First-principles data

crystal; case; theory; remark; standard deviation over samples of the lowest formation energy plus long-range migration barrier (charge +1) [eV]
interstitial hydrogen in amorphous indium silicon oxide (In:Si = 5:1); electron chemical potential at the CBM, ½H2 as the reservoir; HISS; "a learned potential made the glass; the activation energy is too high, to judge by measurements on In-Ga-Zn oxides"; 0.15
interstitial H in amorphous In-Al-Zn oxide (In:Al:Zn = 3:1:2); Fermi level at the conduction band minimum, against ½H2; r2SCAN; "a learned potential made the glass; the activation energy is too high, to judge by measurements on In-Ga-Zn oxides"; 0.03
interstitial hydrogen in low-density amorphous InGaZnO4 (4.75 g/cm³); electron chemical potential at the CBM, ½H2 as the reservoir; HISS; "a learned potential made the glass; the activation energy is too high, to judge by measurements"; 0.16
a-In-Ga-Zn-O (In:Ga:Zn = 1:3:6) containing an H_i defect; electron chemical potential at the CBM, ½H2 as the reservoir; HISS; "a learned potential made the glass; the activation energy is too high, to judge by measurements"; 0.08